DFT results

| Crystal | Symmetry | System | Method | Ionization potential [eV] |
|---|---|---|---|---|
| K3BiO | P21/m | (001) surface | r²SCAN+rVV10 | 2.11 |
| B3 BeS (110) surface | - | - | r²SCAN+rVV10 | 6.74 |
| Co₃Ta₃Sb₄ (110) surface | #220 | non-spin-polarized | r²SCAN+rVV10 | 4.72 |
| La2MgGeO6 | R-3 | (10-14) surface | r2SCAN | 6.32 |